Computed values

The (010) surface of HgGa2Se2 in C2/m, #12 (7.5 Å thin film) was studied in GGA-PBEsol, where its γ_surf equals 0.50 J m⁻².